Calculated properties

An In atom (bonded to 6 O; 3.29 Å from the defect) at an O vacancy (charge +2; the missing O was bonded to 1 In and 2 Ga; nearest metals Ga at 1.9 Å, Ga at 2.1 Å, In at 2.1 Å, In at 3.3 Å and Ga at 3.5 Å) in amorphous In-Ga-Zn oxide (In:Ga:Zn = 3:2:1) was studied in HSE06 on r2SCAN geometries (remark: such values missed their lab check, which had only other elements; a learned potential made the glass; includes a lasting rearrangement of the glass), where its ¹¹⁵In quadrupole coupling C_Q (eQV_zz/h) equals -246 MHz. Within LAK on r2SCAN geometries, an In atom (bonded to 6 O; 3.63 Å from the defect) at an O vacancy holding one H (charge +1; as H on metal; the missing O was bonded to 3 Ga; nearest metals Ga at 1.8 Å, Ga at 1.8 Å, Ga at 3.3 Å, Ga at 3.4 Å and Ga at 3.4 Å) in amorphous multicomponent oxide with In, Ga and Zn cations in a mole ratio of 1:3:2 (remark: such values missed their lab check, which had only other elements; a learned potential made the glass) is found to have a ¹¹⁵In quadrupole coupling C_Q (eQV_zz/h) of -255 MHz. Within LAK on r2SCAN geometries, an In atom (bonded to 6 O; 3.60 Å from the defect) at an O vacancy holding one H (charge +1; as H on metal; the missing O was bonded to 3 In and 1 Ga; nearest metals In at 2.1 Å, In at 2.1 Å, Ga at 2.4 Å, In at 2.6 Å and In at 3.6 Å) in a-InGaO (In:Ga = 3:1) (remark: such values missed their lab check, which had only other elements; a learned potential made the glass) is found to have a ¹¹⁵In quadrupole coupling C_Q (eQV_zz/h) of 213 MHz. Within LAK on r2SCAN geometries, an In atom (with a share of the trapped electrons; neighbours O at 2.13, 2.18, 2.22, 2.25 and 2.62 Å; nearest metal Zn at 2.74 Å; 1.96 Å from the defect) at an O vacancy (charge 0; the missing O was bonded to 3 In and 1 Zn; nearest metals Zn at 1.6 Å, In at 2.0 Å, In at 2.0 Å, In at 2.9 Å and In at 3.1 Å) in a-InZnO (In:Zn = 1:1) (remark: such values missed their lab check, which had only other elements; a learned potential made the glass) is found to have a ¹¹⁵In quadrupole coupling C_Q (eQV_zz/h) of 249 MHz and an asymmetry ηQ of the quadrupole coupling tensor of 0.73. An In atom (bonded to 4 O; to 6 O without the defect; 2.99 Å from the defect) at interstitial H (charge -1; as a hydroxyl; nearest metals Zn at 2.5 Å, In at 2.5 Å, In at 2.7 Å, In at 2.8 Å and In at 3.0 Å) in amorphous multicomponent oxide with In, Ga and Zn cations in a mole ratio of 4:1:1 was studied in HSE06 on r2SCAN geometries (remark: such values missed their lab check, which had only other elements; a learned potential made the glass; metals trap two of the electrons, and in HSE06 such forms are almost never as stable as charge +1; includes a lasting rearrangement of the glass), where its ¹¹⁵In quadrupole coupling C_Q (eQV_zz/h) equals -346 MHz. Within HSE06 on r2SCAN geometries, an In atom (with a share of the trapped electrons; neighbours O at 2.23, 2.34, 2.36 and 2.60 Å; nearest metal In at 3.09 Å; 1.5 Å from the defect) at an O vacancy with one H 4.4 Å away (charge -1; as H on metal; the missing O was bonded to 3 In; the metals nearest to the vacant site are In at 1.5 Å, In at 2.2 Å, Ga at 2.5 Å, In at 2.7 Å and In at 3.5 Å) in amorphous multicomponent oxide with In, Ga and Zn cations in a mole ratio of 3:1:2 (remark: such values missed their lab check, which had only other elements; a learned potential made the glass; it may ionize in a larger cell; metals trap two of the electrons, and in HSE06 such forms are almost never as stable as charge +1; includes a lasting rearrangement of the glass) is found to have a ¹¹⁵In quadrupole coupling C_Q (eQV_zz/h) of -313 MHz and an asymmetry ηQ of the quadrupole coupling tensor of 0.59. Within HSE06 on r2SCAN geometries, an In atom (bonded to 3 O and 2 H; to 5 O without the defect; 1.85 Å from the defect) at an O vacancy holding two H (charge 0; as two H on metals; the missing O was bonded to 2 In and 1 Ga; nearest metals In at 1.8 Å, Ga at 2.0 Å, In at 2.9 Å, Zn at 3.1 Å and In at 3.3 Å) in amorphous multicomponent oxide with In, Ga and Zn cations in a mole ratio of 3:1:1 (remark: such values missed their lab check, which had only other elements; a learned potential made the glass; includes a lasting rearrangement of the glass) is found to have a ¹¹⁵In quadrupole coupling C_Q (eQV_zz/h) of 395 MHz. Within HSE06 on r2SCAN geometries, an In atom (with a share of the trapped electrons; neighbours O at 2.07, 2.19, 2.39, 2.43 and 2.49 Å; nearest metal Ga at 2.71 Å; 2.65 Å from the defect) at interstitial H (charge -1; as a hydroxyl; nearest metals Ga at 2.3 Å, Ga at 2.4 Å, In at 2.6 Å, In at 2.8 Å and Ga at 3.0 Å) in a-InGaO (In:Ga = 2:1) (remark: such values missed their lab check, which had only other elements; a learned potential made the glass; it may ionize in a larger cell; metals trap two of the electrons, and in HSE06 such forms are almost never as stable as charge +1; includes a lasting rearrangement of the glass) is found to have a ¹¹⁵In quadrupole coupling C_Q (eQV_zz/h) of -433 MHz and an asymmetry ηQ of the quadrupole coupling tensor of 0.79.